According to B3LYP-D4/C-PCM with no outer waters, [Ge(C6H5O7)]- (solvent: water) (distorted trigonal pyramidal, singlet, ligand bound by 1 alcohol O and 2 carboxyl O, protonated at carboxyl O; ligand, in any protonation state: citrate) has a bond length from Ge to the ligand's alcohol O of 1.904 Å, a shortest Ge–O(carboxyl) bond length of 1.987 Å and a max r(Ge–O) for bound carboxyl O of 2.001 Å.